{"compound": "amorphous HfO2 film surface with an areal OH density of 6.7/nm²", "system": "MoCl5 adsorbed on a full inhibitor layer of acetylacetone (enol) (bound by Hacac + OH* → C5H7O2* + H2O; 3.3 per nm²), surface cell area 1.19 nm²", "method": "transition-state theory on HSE06-D3(BJ)//r2SCAN+rVV10", "remark": "not checked against measurements; an electron may have moved between the precursor and the surface; its electronic state is in doubt; one patch of a glass that a learned potential made; the adsorbed precursor is ionized, so this holds only at about one per cell; with estimated vibrations", "Arrhenius desorption activation energy of the intact molecule at 400 °C [eV]": 0.73, "base-10 logarithm of the rate constant for desorption of the intact molecule in s⁻¹ at 250 °C": 9.3, "base-10 logarithm of the rate constant for desorption of the intact molecule in s⁻¹ at 400 °C": 10.9, "base-10 logarithm of the rate constant for desorption of the intact molecule in s⁻¹ at 550 °C": 11.9}
{"compound": "amorphous SiO2 with 4.1 OH per nm²", "system": "reaction O-[C3H9Si]* + Si(NCO)4 → O-Si(NCO)3* + [C3H9Si]NCO at a full inhibitor layer of (dimethylamino)trimethylsilane (bound by SiMe3(NMe2) + H* → SiC3H9* + C2H7N; 2.8 per nm²), less one molecule per cell,, 1.45 nm² cell, gas at 10 Pa", "method": "transition-state theory on r2SCAN+rVV10", "remark": "not checked against measurements; one patch of a glass that a learned potential made; the slab has a lower form; with estimated vibrations", "lg(r_net / s⁻¹) per site, competing pathways excluded, T = 150 °C": -21.2, "lg(r_net / s⁻¹) per site, competing pathways excluded, T = 250 °C": -17.7, "lg(r_net / s⁻¹) per site, competing pathways excluded, T = 350 °C": -15.3}
{"compound": "bare W(110)", "system": "reaction WOCl4 → WOCl4* (between the inhibitors) at a full inhibitor layer of butanethiol (bound by BuSH → C4H9S* + ½ H2; 6.1 per nm²), less one molecule per cell,, 1.48 nm² cell", "method": "rev-vdW-DF2//r2SCAN+rVV10", "remark": "not checked against measurements; a lower path may exist; its electronic state is in doubt; the adsorbed precursor is ionized, so this holds only at about one per cell; the inhibitors move aside, over an unknown barrier; the reference layer relaxed to a lower form; the top may be a constrained point on the way into the layer", "activation barrier from the adsorbed state [eV]": 0.17}
{"compound": "bare Cu(111) slab", "system": "reaction HfCp(NMe2)3 → Hf(C5H5)(NMe2)2* + NMe2* (HfCp(NMe2)3 = (cyclopentadienyl)tris(dimethylamido)hafnium) at a full inhibitor layer of butanoic acid (bound by nPrCOOH → C4H7O2* + ½ H2; 6.1 per nm²), surface cell area 1.48 nm²", "method": "optB88-vdW//r2SCAN+rVV10", "remark": "not checked against measurements; a structure isn't fully relaxed; a surface atom is drawn up, over an unknown barrier; from a constrained structure, not a true saddle; its electronic state is in doubt", "ETS relative to the separated reactants [eV]": 2.67, "activation barrier from the adsorbed state [eV]": 3.42, "change in transition-state energy due to the inhibitor (inhibited − uninhibited, most favorable site on each) [eV]": 3.06}